compound	symmetry	theory	result
In3AlN2SbP	Cm	PBEsol	mean nearest-neighbour (NN) distance of phosphorus for a coordination number of 4 2.491 Å; mean nearest-neighbour (NN) distance of antimony for a coordination number of 4 2.638 Å
Ga3AlP2N2	Pmm2	r²SCAN	mean nearest-neighbour (NN) distance of phosphorus for a coordination number of 4 2.285 Å
In3GaAsP3	Pm	HSE06	mean nearest-neighbour (NN) distance of phosphorus for a coordination number of 4 2.516 Å; mean nearest-neighbour (NN) distance of arsenic for a coordination number of 4 2.580 Å
B4AsP3	Cm	r²SCAN	mean nearest-neighbour (NN) distance of phosphorus for a coordination number of 4 1.975 Å; mean nearest-neighbour (NN) distance of arsenic for a coordination number of 4 2.037 Å
Ga4AlP3NSb	Cm	r²SCAN	mean nearest-neighbour (NN) distance of phosphorus for a coordination number of 4 2.365 Å; mean nearest-neighbour (NN) distance of nitrogen for a coordination number of 4 2.051 Å
CdAsP	I2_12_12_1	r²SCAN	mean nearest-neighbour (NN) distance of phosphorus for a coordination number of 4 2.475 Å
In2Ga4Sb5P	Cm	r²SCAN	mean nearest-neighbour (NN) distance of phosphorus for a coordination number of 4 2.499 Å; mean nearest-neighbour (NN) distance of antimony for a coordination number of 4 2.707 Å
Ga4Al2N4SbP	Cm	r²SCAN	mean nearest-neighbour (NN) distance of phosphorus for a coordination number of 4 2.347 Å; mean nearest-neighbour (NN) distance of antimony for a coordination number of 4 2.512 Å
InGa2AlP3N	Pmm2	r²SCAN	mean nearest-neighbour (NN) distance of phosphorus for a coordination number of 4 2.399 Å
Ga3AlN2SbP	Cm	r²SCAN	mean nearest-neighbour (NN) distance of phosphorus for a coordination number of 4 2.397 Å; mean nearest-neighbour (NN) distance of antimony for a coordination number of 4 2.573 Å
Cd2Sn2P3Sb	C2	r²SCAN	mean nearest-neighbour (NN) distance of phosphorus for a coordination number of 4 2.569 Å
Ga6PNSb4	C222	r²SCAN	mean nearest-neighbour (NN) distance of phosphorus for a coordination number of 4 2.533 Å
Ga3AlP3N	Pmm2	r²SCAN	mean nearest-neighbour (NN) distance of phosphorus for a coordination number of 4 2.335 Å
GaAl4P2N3	C2	r²SCAN	mean nearest-neighbour (NN) distance of phosphorus for a coordination number of 4 2.308 Å; mean nearest-neighbour (NN) distance of nitrogen for a coordination number of 4 1.955 Å
In5GaAs2P2Sb2	C2	r²SCAN	mean nearest-neighbour (NN) distance of phosphorus for a coordination number of 4 2.547 Å; mean nearest-neighbour (NN) distance of arsenic for a coordination number of 4 2.628 Å
Zn4AsPN6	Cm	r²SCAN	mean nearest-neighbour (NN) distance of phosphorus for a coordination number of 4 1.666 Å; mean nearest-neighbour (NN) distance of arsenic for a coordination number of 4 1.804 Å